First-principles data

| Formula | Method | Remark | Result |
|---|---|---|---|
| CoPt (100) (P4/mmm) deposited on HfO₂ (100) (P4₂/nmc) | r2SCAN+rVV10 | this method failed a lab check: work of separation | work of separation 2.19 J/m² |
| Ni (001) on orthorhombic perovskite-type LaScO₃ (001) | r2SCAN+rVV10 | this method failed a lab check: a work of adhesion's change between two substrates | work of separation 1.88 J/m²; work of adhesion (at most twice the metal's surface energy) 1.88 J/m²; contact angle 111 degrees |